DFT results

Crystal & Space group & System & Method & Remark & ω_max(Γ) [cm⁻¹] \\
\hline
Hg₃CdRh₂ & Cmmm, #65 & [010] axis strained by +3%, remaining dimensions unchanged & DFT-PBEsol & without LO-TO splitting & 158 \\